Simulation summary

compound & space group & system & theory & result \\
\hline
TiGaGe & Cmcm & - & PBEsol+DMFT at 600 K with a fixed double counting, paramagnetic & gap in the paramagnetic DMFT spectral function 0.0 eV; correlation-induced mass enhancement calculated with DMFT 1.16; Sommerfeld constant per formula unit calculated within DMFT 4.4 mJ/(mol K²); largest equal-time local moment along one axis in DMFT 1.64 μ_B; largest persistent on-site moment along one axis in the paramagnetic DMFT solution 0.14 μ_B \\
Ti₃NbIn₂N₂ & P3m1 & - & PBEsol+DMFT at 600 K with a fixed double counting, paramagnetic & gap in the paramagnetic DMFT spectral function 0.0 eV; correlation-induced mass enhancement calculated with DMFT 1.19; Sommerfeld constant per formula unit calculated within DMFT 15.6 mJ/(mol K²); largest equal-time local moment along one axis in DMFT 1.70 μ_B; largest persistent on-site moment along one axis in the paramagnetic DMFT solution 0.15 μ_B \\
Ti₄NbIn₃ & I4/mmm & - & PBEsol+DMFT at 600 K with a fixed double counting, paramagnetic & gap in the paramagnetic DMFT spectral function 0.0 eV; correlation-induced mass enhancement calculated with DMFT 1.30; Sommerfeld constant per formula unit calculated within DMFT 12.9 mJ/(mol K²); largest equal-time local moment along one axis in DMFT 1.69 μ_B; largest persistent on-site moment along one axis in the paramagnetic DMFT solution 0.20 μ_B \\
Ni₄Al & I4/m & - & PBEsol+DMFT at 600 K with a fixed double counting, paramagnetic & gap in the paramagnetic DMFT spectral function 0.0 eV; correlation-induced mass enhancement calculated with DMFT 1.63; Sommerfeld constant per formula unit calculated within DMFT 17.7 mJ/(mol K²); largest equal-time local moment along one axis in DMFT 1.00 μ_B; largest persistent on-site moment along one axis in the paramagnetic DMFT solution 0.15 μ_B \\
C14 WFe₂ & - & - & r2SCAN+DMFT at 600 K with a fixed double counting, paramagnetic & gap in the paramagnetic DMFT spectral function 0.0 eV; largest equal-time local moment along one axis in DMFT 1.92 μ_B; largest persistent on-site moment along one axis in the paramagnetic DMFT solution 0.66 μ_B \\
Fe₅Ni₇ & C2/m & - & PBEsol+DMFT at 600 K with a fixed double counting, paramagnetic & gap in the paramagnetic DMFT spectral function 0.0 eV; largest equal-time local moment along one axis in DMFT 2.60 μ_B; largest persistent on-site moment along one axis in the paramagnetic DMFT solution 2.27 μ_B \\
Zr₅NbC₆ & C2/m & - & r2SCAN+DMFT at 600 K with a fixed double counting, paramagnetic & gap in the paramagnetic DMFT spectral function 0.0 eV; correlation-induced mass enhancement calculated with DMFT 1.01; Sommerfeld constant per formula unit calculated within DMFT 5.6 mJ/(mol K²); largest equal-time local moment along one axis in DMFT 1.63 μ_B; largest persistent on-site moment along one axis in the paramagnetic DMFT solution 0.06 μ_B \\
Mn₅Co₃ & Cmmm & - & r2SCAN+DMFT at 600 K with a fixed double counting, paramagnetic & gap in the paramagnetic DMFT spectral function 0.0 eV; largest equal-time local moment along one axis in DMFT 3.32 μ_B; largest persistent on-site moment along one axis in the paramagnetic DMFT solution 3.01 μ_B \\
Ti2PdC & P63/mmc & - & r2SCAN+DMFT at 600 K with a fixed double counting, paramagnetic & gap in the paramagnetic DMFT spectral function 0.0 eV; correlation-induced mass enhancement calculated with DMFT 1.10; Sommerfeld constant per formula unit calculated within DMFT 8.4 mJ/(mol K²); instantaneous local moment (DFT+DMFT) 1.533 μ_B; local magnetic moment at long times in dynamical mean-field theory 0.09 μ_B \\
ZrTi₃As₂ & I4mm & - & PBEsol+DMFT at 600 K with a fixed double counting, paramagnetic & gap in the paramagnetic DMFT spectral function 0.0 eV; correlation-induced mass enhancement calculated with DMFT 1.25; Sommerfeld constant per formula unit calculated within DMFT 10.5 mJ/(mol K²); largest equal-time local moment along one axis in DMFT 1.66 μ_B; largest persistent on-site moment along one axis in the paramagnetic DMFT solution 0.20 μ_B \\
Gd₃Ni₇B₂ & P6₃/mmc & - & r2SCAN+DMFT at 600 K with a fixed double counting, paramagnetic & gap in the paramagnetic DMFT spectral function 0.0 eV; correlation-induced mass enhancement calculated with DMFT 1.18; Sommerfeld constant per formula unit calculated within DMFT 13.5 mJ/(mol K²); largest equal-time local moment along one axis in DMFT 1.02 μ_B; largest persistent on-site moment along one axis in the paramagnetic DMFT solution 0.05 μ_B \\
BiRu₂O₆ & P-31m & - & r2SCAN+DMFT at 600 K, paramagnetic & gap in the paramagnetic DMFT spectral function 0.0 eV \\
VMn₂NiP₂ & Pmc2₁ & - & PBEsol+DMFT at 600 K with a fixed double counting, paramagnetic & gap in the paramagnetic DMFT spectral function 0.0 eV; largest equal-time local moment along one axis in DMFT 3.30 μ_B; local magnetic moment at long times in dynamical mean-field theory 3.03 μ_B \\
Fe₂Pt & I4/mmm & u: 6.6, double counting: fixed, bands: r2scan, kelvin: 600 & r2SCAN+DMFT at 600 K with U = 6.6 eV and a fixed double counting, paramagnetic & gap in the paramagnetic DMFT spectral function 0.0 eV; largest persistent on-site moment along one axis in the paramagnetic DMFT solution 2.38 μ_B; largest equal-time local moment along one axis in DMFT 2.67 μ_B \\
TiAsTe & Immm & - & PBEsol+DMFT at 600 K with a fixed double counting, paramagnetic & gap in the paramagnetic DMFT spectral function 0.0 eV; correlation-induced mass enhancement calculated with DMFT 1.11; Sommerfeld constant per formula unit calculated within DMFT 0.9 mJ/(mol K²); largest equal-time local moment along one axis in DMFT 1.62 μ_B; largest persistent on-site moment along one axis in the paramagnetic DMFT solution 0.05 μ_B \\
TiFeAs & Pnma & double counting: fixed, bands: r2scan, kelvin: 600 & r2SCAN+DMFT at 600 K with a fixed double counting, paramagnetic & gap in the paramagnetic DMFT spectral function 0.0 eV; local magnetic moment at long times in dynamical mean-field theory 1.18 μ_B; instantaneous local moment (DFT+DMFT) 2.025 μ_B \\
Ta₂NbC₂ & C2/c & - & PBEsol+DMFT at 600 K with a fixed double counting, paramagnetic & gap in the paramagnetic DMFT spectral function 0.0 eV; correlation-induced mass enhancement calculated with DMFT 1.03; Sommerfeld constant per formula unit calculated within DMFT 4.1 mJ/(mol K²); instantaneous local moment (DFT+DMFT) 1.681 μ_B; local magnetic moment at long times in dynamical mean-field theory 0.06 μ_B \\
MnCo₃ & Fm-3m & double counting: fixed, bands: pbesol, kelvin: 600 & PBEsol+DMFT at 600 K with a fixed double counting, paramagnetic & gap in the paramagnetic DMFT spectral function 0.0 eV; largest persistent on-site moment along one axis in the paramagnetic DMFT solution 3.21 μ_B; largest equal-time local moment along one axis in DMFT 3.46 μ_B \\